Computed values

When a single platinum atom on the (110) face of molybdenum is calculated with RPBE (remark: the same calculation in r2SCAN+rVV10 missed its lab check on barriers), the adatom migration barrier for hopping in the most favourable direction is 0.500 eV.